Formula  Case  Method  Remark  Formation energy at the electrode's Fermi level (against O2 molecules) [eV]  Scavenging energy to move this site's O into the electrode (negative if favourable) (on an inner site of the electrode's N, which is pushed towards the interface or into it) [eV]  Scavenging energy to move this site's O into the electrode (negative if favourable) (in a vacancy of N that the electrode already has) [eV]  Energy to move this site's O to the nearer interface (negative if favourable) [eV]
vacant O site in a stack of (010)-oriented monoclinic HfO2 between TiN(001) contacts with 3.7×10¹⁴ more O atoms per cm²  N = 9.4×10¹³ cm⁻², m-HfO2 site coordinated to 3 Hf, 9.2 Å from the electrode's outermost plane at interface 2  LAK  one site in one model; includes a wider rearrangement of the stack; a lone defect's would differ; not checked against measurements  6.26  7.53  2.08  3.99